Simulation summary

[PBE0-D3(BJ) on r2SCAN+rVV10 geometries] amorphous Al3O3N, one triplet O2 molecule (remark: not checked against measurements; a learned potential made the glass; the search can miss sites where the gas takes an electron or reacts; in some cells the gas is partly an ion, which semilocal DFT favours, or another electronic state may be lower, or some of the gas's spin passes to the glass): median over 5 cells of the minimum solution energy (relative to the free gas, negative if bound) = 1.48 eV
[rev-vdW-DF2 on r2SCAN+rVV10 geometries] Si40O70 model of amorphous SiOₓ with x = 1.75, one triplet O2 molecule (remark: not checked against measurements; the glass is a bond-switching model; the search can miss sites where the gas takes an electron or reacts): median over 5 cells of the minimum solution energy (relative to the free gas, negative if bound) = -0.27 eV
[PBE0-D3(BJ) on r2SCAN+rVV10 geometries] vitreous TiSi2O6, one Xe atom (remark: not checked against measurements; a learned potential made the glass; in some cells counted from a lower form of the glass): median over 5 cells of the minimum solution energy (relative to the free gas, negative if bound) = -0.23 eV